When ordered NiGe0.5Si0.5 (P21/m, #11) is calculated with DFT-PBEsol, the V/N is 12.5 Å3/atom.
When Sr3GeS (P3m1, #156) (+2% biaxial strain in the (0001) plane) is calculated with DFT-PBEsol, the lattice parameter a is 4.947 Å, the cell parameter along the c axis is 8.361 Å, the crystallographic density D_x is 3.444 g/cm3, the average nearest-neighbor distance is 3.053 Å, the min. S–1NN distance is 3.003 Å and the longest S bond length in the first coordination shell is 3.022 Å.
When cubic perovskite SZO (+3% biaxial strain in the (111) plane) is calculated with TPSS, the directional harmonic mean hole mass ⟨1/m_h*⟩⁻¹ is 1.329 m₀.
We ran DFT (LDA) on La2MnTiO6 (Fm-3m) and found that its formation enthalpy is -3.34 eV/atom.
When CuInI4 (P-3m1, #164) (-2.4% biaxial strain in the (0001) plane) is calculated with PBE+D3(BJ) (remark: doubtful), the density of states N(E) averaged over approximately E_F ± 0.4 eV is 0.742 states/eV per atom.
When ordered ZnS0.5Se0.5 (P3m1, #156) (+3% biaxial strain in the (0001) plane, other dimensions held) is calculated with DFT-PBEsol, the static dielectric constant κ is 10.4.
When Mn2Fe3Co7 (Fmmm, #69) is calculated with DFT-PBEsol (remark: doubtful), the density of states N(E) averaged over approximately E_F ± 0.4 eV is 1.365 states/eV per atom, the spin polarization near the Fermi level is -11.98 % and the largest on-site spin moment is 2.281 Bohr magnetons.
We ran DFT-PBE on NbSnS3Se (P3m1) (remark: doubtful: it includes the strain energy of another functional's geometry) and found that its formation enthalpy is -0.57 eV/atom.
We ran DFT (LDA) on SrNiO2 (Cmcm, #63) (spins ferromagnetic) and found that its density of states N(E) averaged over approximately E_F ± 0.4 eV is 0.441 states/eV per atom, its spin polarization near the Fermi level is -18.89 % and its largest on-site spin moment is 0.275 Bohr magnetons.
We ran DFT (r2SCAN) on CaHg2Sb2 (I4/mmm, #139) (at 8 GPa) and found that its density of states N(E) averaged over approximately E_F ± 0.2 eV is 0.412 states/eV per atom.
We ran PET-OMat-S (machine-learned potential) on MgZn3O4 (Amm2) (-2.4% uniaxial strain along [010], other dimensions held) and found that its strain energy E_s is 4.492 meV per atom and its uniaxial stress (+ tensile, − compressive) is -4.893 GPa.
When Ba2SrTi3O9 (Pm, #6) (+2.4% biaxial strain in the (001) plane, other dimensions held) is calculated with r2SCAN+rVV10 (remark: doubtful), the directional harmonic mean hole mass ⟨1/m_h*⟩⁻¹ is 1.284 m₀.
When SnCSi6 (P-42m, #111) (+1.5% uniaxial strain along [001]) is calculated with B3LYP (remark: doubtful: the k-points may have missed a band edge, or a crossing of bands), the theoretical band gap E_g is 0.79 eV.
We ran DFT-PBEsol on marcasite FeTe2 (Pnnm) (+2% uniaxial strain along [010], other dimensions held) and found that its density of states N(E) averaged over approximately E_F ± 0.2 eV is 0.126 states/eV per atom, its strain energy E_s is 5.998 meV per atom and its uniaxial stress (+ tensile, − compressive) is 4.725 GPa.
When MgSc2Si2O8 (P-3c1) is calculated with MACE-MPA-0 (machine-learned potential), the V/N is 13.4 Å3/atom.
When BaPb3 (R-3m, #166) (-2.25% biaxial strain in the (0001) plane) is calculated with DFT-PBEsol, the density of states N(E) averaged over approximately E_F ± 0.4 eV is 0.490 states/eV per atom and the mean in-plane normal stress in the tension-positive convention is -1.696 GPa.
We ran GLLB-SC on β-diantimony tetroxide (+1.6% uniaxial strain along [001]) and found that its effective mass of electrons is 0.85 m₀.
We ran DFT-PBEsol on CoNi2Si6 (I4/mmm) and found that its V/N is 12.8 Å3/atom.
When rock-salt indium(III) nitride (Fm-3m, #225) (on the lattice of HfN) is calculated with DFT-PBE, the Poisson's ratio from the Hill-averaged bulk and shear moduli is 0.289, the isotropic aggregate V_P is 6.910 km s⁻¹, the transverse sound velocity v_t of the polycrystalline aggregate is 3.767 km s⁻¹ and the Θ_D (elastic) is 551.7 K. Experimentally, unstrained InN (P63mc) has a Debye temperature of 674 K (300 K).
When γ′-trinickel aluminide is calculated with DFT-PBE, the net magnetic moment μ is 0.17 μ_B/atom. When Ni3Al (Pm-3m) is measured, the saturation moment per atom is 0.0575 μB (L12).
When In2AlGaO6 (R3) (+0.75% shear strain between [1-100] and [0001]) is calculated with GLLB-SC (remark: doubtful), the directional harmonic mean hole mass ⟨1/m_h*⟩⁻¹ is 1.828 m₀.
When CSi3 (P3m1, #156) (+2.4% uniaxial strain along [0001]) is calculated with PET-OMAD-S (machine-learned potential), the strain energy E_s is 6.718 meV per atom and the uniaxial stress (+ tensile, − compressive) is 6.062 GPa.
When Mn2PdZn (P4/mmm, #123) (+2.4% biaxial strain in the (001) plane) is calculated with DFT-PBE (remark: not the ground state), the net magnetic moment μ is 1.95 μ_B/atom.
We ran MACE-MPA-0 (machine-learned potential) on MnCoPtNi (Pmmm, #47) and found that its lowest zone-centre optic mode frequency (negative when imaginary) is 146.8 cm^-1.